First-principles data

formula; space group; system; method; remark; formation energy [eV]
AlZn2Y3Mg3; P31m; neutral vacancy on the zinc sublattice (V_Zn), 27-atom cell, from the pure elements; rev-vdW-DF2; doubtful: it includes the strain energy of another functional's geometry; 1.79
In4Al2PAs5; P3m1; neutral Al-on-As antisite (site 5 of 5), 36-atom cell, from the pure elements; DFT (PBEsol); -; 2.49
BeB2C2; Pmmn; neutral Be-on-B antisite (site 3 of 3), 40-atom cell, from the pure elements; DFT-LDA; doubtful: it includes the strain energy of another functional's geometry; 2.68
K2PbHfSe4; P2/m; neutral Hf vacancy, 32-atom cell, from the pure elements; r2SCAN meta-GGA; -; 6.74
Zn5Hg3Te8; Cm; neutral vacancy on the tellurium sublattice (V_Te) (site 3 of 6), 32-atom cell, from the pure elements; r2SCAN meta-GGA; -; 3.31
Bi3TlCs4; Pmm2; neutral thallium antisite on the bismuth site (Tl_Bi) (site 2 of 3), 32-atom cell, from the pure elements; DFT-LDA; -; 1.17
Zr2Sn; Pnma; neutral Zr interstitial, 24-atom cell, Zr-rich; WC; doubtful: it includes the strain energy of another functional's geometry; 3.90
Nb10Mo; C2/m; neutral Nb vacancy (site 2 of 5), 33-atom cell, Nb-rich; HSE06 hybrid DFT; doubtful: it includes the strain energy of another functional's geometry; 3.26